r2SCAN predicts that ZnMn3O7 in R-3 has a theoretical gap between filled and empty bands at the mesh's k-points, which can be wider than the band gap (0 if under 0.1 eV) of 1.81 eV. PBE+U predicts that Sn2FeWO6 in C2/m, No. 12 has a theoretical gap between filled and empty bands at the mesh's k-points, which can be wider than the band gap (0 if under 0.1 eV) of 1.94 eV.